Simulation summary

Hf₅ZrSn₂Ge in Amm2, +1.2% uniaxial deformation along [010] by DFT-r2SCAN → electronic DOS in a window of about ±0.2 eV centered on the Fermi energy 0.329 states/eV per atom, energy relative to the unstrained structure 1.562 meV atom⁻¹, applied uniaxial stress (σ > 0 for tension) 2.007 GPa
Ru₃PtNi₂ in P3m1 by DFT-r2SCAN → enthalpy of formation 0.07 eV per atom
RbMnS₂ in I-4m2, lattice fixed to that of RbMnSe₂ by DFT (LDA) → mL (most magnetic element) 0.009 μB
NaGaW2O8 in P-3m1 by DFT-PBEsol → conduction-band effective mass 2.05 m_0
TaNb5Mo6 in Immm, +3% biaxial strain in the (100) plane by DFT-r2SCAN → cell length a 4.413 Å, cell parameter along the b axis 6.636 Å, c-axis length 14.06 Å, mass density 9.851 g cm⁻³, mean nearest-neighbor separation 2.760 Å, shortest Ta–neighbor distance in the first coordination shell 2.763 Å
Sn4SeS3 in Pm, -3.6% biaxial strain in the (010) plane, other dimensions held by DFT-PBEsol → energy relative to the unstrained structure 20.12 meV atom⁻¹, mean biaxial stress (tension positive) -4.179 GPa
Na₂SnTe₃ in Cmc2₁ by PET-MAD-S 1.6 (machine-learned potential) (remark: without LO-TO splitting) → top zone-centre optical mode 202 1/cm
Cs₂Rb₂HgSb₂ in R-3m, ε_biax = -1% in the (0001) plane by RS-DDH → calculated energy gap 1.61 eV
CsBiH in C2/m by DFT-PBEsol → min. optical phonon freq. at Γ (imag. as negative) 15.88 1/cm
Sc₂InTe in P6₃/mmc by r2SCAN+rVV10 → calculated energy gap 0.00 eV
Y₆OsO₁₂ in R-3 by MACE-MPA-0 (machine-learned potential) → shear modulus (VRH average) 62.42 GPa, polycrystalline Young's modulus (Hill) 162.8 GPa, elastic tensor component C11 211.4 GPa, elastic tensor component C12 105.6 GPa, elastic tensor component C13 91.03 GPa, elastic tensor component C33 246.1 GPa
Fe₃Ni₇ in C2/m, ε_biax = +4.5% in the (001) plane by HSE03 → calculated energy gap 0.00 eV
Pb₂SeTe in P4/mmm by PET-OMAD-S (machine-learned potential) → energy relative to the ordered Imma structure 12.97 meV atom⁻¹
C₂H₁₂F₆N₆Ti in C2/m, at 8 gigapascals by rVV10 (remark: without LO-TO splitting) → top zone-centre optical mode 3572 1/cm
rocksalt ZnO by HSEsol → calculated lowest direct bandgap 3.851 eV; vs experimental value: ZnO (wurtzite, P63mc): band gap = 3.37 eV (bulk)
HgBrI in Cmc2₁ by DFT (LDA) → lowest photon energy hν with α ≥ 10 μm⁻¹ 2.372 eV, power reflection coefficient at 589 nm 26.72 %, refractive index at 589 nm 3.132, extinction coefficient at 589 nm 0.149, refractive index at 193 nm 1.793, extinction coefficient at 193 nm 1.821
La2Cu2O5 in Pbam, +2.4% biaxial strain in the (001) plane, other dimensions held by DFT-HSE06 → electronic DOS in a window of about ±0.4 eV centered on the Fermi energy 0.181 states/eV per atom, energy relative to the unstrained structure 11.75 meV atom⁻¹, mean biaxial stress (tension positive) 5.880 GPa
Pb₂SO in Pmma by SCAN → electronic DOS in a window of about ±0.2 eV centered on the Fermi energy 0.030 states/eV per atom
L12 CrPd₃, ε_biax = +0.8% in the (001) plane by DFT-PBEsol → electronic DOS in a window of about ±0.4 eV centered on the Fermi energy 1.159 states/eV per atom, maximum spin magnetic moment on a single atom 3.035 μB, energy relative to the unstrained structure 1.092 meV atom⁻¹, mean biaxial stress (tension positive) 1.529 GPa
NbCu₂CoAl₂ in Pmma, +1% uniaxial deformation along [010] by PET-MAD-S 1.6 (machine-learned potential) → energy relative to the unstrained structure 0.539 meV atom⁻¹, applied uniaxial stress (σ > 0 for tension) 1.224 GPa
In₂ZnN in Cmcm, +1.5% uniaxial deformation along [100] by N12 → electronic DOS in a window of about ±0.2 eV centered on the Fermi energy 0.219 states/eV per atom
Pt₂Tl₃ in P-3m1 by DFT-r2SCAN → enthalpy of formation -0.07 eV per atom
Ba₂ScAuSe₆ in Fm-3m by DFT-PBEsol → enthalpy of formation -1.04 eV per atom
K₂SnF₆ in Fm-3m by DFT-r2SCAN → enthalpy of formation -2.94 eV per atom
Nb₅Ta in P-62m, lattice fixed to that of Hf₅Ta by LAK → calculated energy gap 0.00 eV
Pb₃CdTe₄ in R-3m by DFT-r2SCAN → cell length a 4.540 Å, c-axis length 44.45 Å, mass density 7.814 g cm⁻³, mean nearest-neighbor separation 3.187 Å
LiScTi₂O₆ in R3 by HSE06+BSE → binding energy Eb of the lowest-energy direct exciton 0.656 eV, first bright exciton energy EX 4.449 eV, index of refraction n at a wavelength of 589 nm accounting for electron-hole attraction 2.398
Fe6CoPt2Ni in P4mm by DFT-r2SCAN (remark: doubtful) → distance from Ni to its farthest first-shell neighbor 2.967 Å
Hf₃MoC₄ in I4/mmm by DFT-PBEsol → compression modulus 274 GPa
NaAgGaBO₄ in I-4 by SevenNet-l3i5 (machine-learned potential) → enthalpy of formation -1.66 eV per atom
Mn₂Fe₃Rh₂Ni₃ in P4/mmm by PET-OMat-S (machine-learned potential) → min. optical phonon freq. at Γ (imag. as negative) 61.06 1/cm
Ca₄BiS₂Cl in I4/mmm by DFT-PBEsol (remark: without LO-TO splitting) → top zone-centre optical mode 256 1/cm